First-principles data

When a (110)-oriented surface of orthorhombic Rb$_{3}$TaSe$_{2}$Po$_{2}$ in Fmm2, orthorhombic (8.5-Å-thick slab) is calculated with DFT-HSE06, the electron affinity (EA) is 2.81 eV.

When monoclinic La$_{4}$PdPSeS in P2/m, monoclinic is calculated with DFT-PBEsol, the longitudinal sound speed in the polycrystalline material is 4.383 km/s, the transverse elastic wave velocity in the polycrystal is 2.302 km/s and the θ$_{D}$ from elastic constants is 257.3 K.

When a neutral cesium-site vacancy in tetragonal CsAgO in I4/mmm, tetragonal (supercell of 36 atoms) is calculated with DFT-r2SCAN, the total spin magnetic moment of the cell is 1 Bohr magnetons and the maximum local spin moment is 0.115 Bohr magnetons.

We ran MS-PBEl on a (100)-oriented surface of tetragonal Pt$_{2}$CuGa in I4/mmm, tetragonal (4.0-Å-thick slab) (remark: doubtful) and found that its density of states within about 0.2 eV of the Fermi energy is 0.539 states/eV per atom.

We ran r²SCAN+D3(BJ) on monoclinic ordered Hf$_{0.8}$Zr$_{0.2}$Se$_{2}$ in C2/m, monoclinic and found that its ΔE$_{f}$ is -1.56 eV/atom.

We ran DFT-PBEsol on a copper-on-silver substitution in cubic MgY$_{2}$Ag in Fm$\bar{3}$m, cubic (1 of 8 replaced) and found that its energy of substitution is 0.45 eV.

When a neutral arsenic-site vacancy (site 1 of 2) in monoclinic In$_{3}$PAs$_{2}$ in P2$_{1}$, monoclinic (vs. pure elements, 24 atoms/cell) is calculated with DFT (LDA) (remark: doubtful: it includes the strain energy of another functional's geometry), the formation energy E$_{f}$ is 2.60 eV.

When Ni3In in P63/mmc is calculated with DFT-PBEsol, the density of states within about 0.4 eV of the Fermi energy is 1.182 states/eV per atom, the spin polarisation of the electronic states near the Fermi level is -18.61 % and the maximum local spin moment is 0.176 Bohr magnetons.

When the (110) surface of MgYPt2 in P4/mmm (7.3 Å film) is calculated with BLYP (remark: doubtful), the density of states within about 0.2 eV of the Fermi energy is 0.298 states/eV per atom.

We ran LAK on neutral antisite aluminum on the yttrium sublattice in cubic YAl in Pm$\bar{3}$m, cubic (supercell of 32 atoms) and found that its density of states within about 0.4 eV of the Fermi energy is 0.371 states/eV per atom.

We ran DFT-r2SCAN on a (10$\bar{1}$0)-oriented surface of hexagonal ScAuSn in P6$_{3}$mc, hexagonal (15.7-Å-thick slab) and found that its average nearest-neighbor distance is 2.773 Å, its distance between the top and bottom atomic planes of the slab is 14.74 Å and its shortest interatomic distance is 2.714 Å.

When Cd substituting for Cu in TiCoPtCu in Pmmm (1 in 8) is calculated with DFT-r2SCAN, the density of states within about 0.4 eV of the Fermi energy is 0.515 states/eV per atom.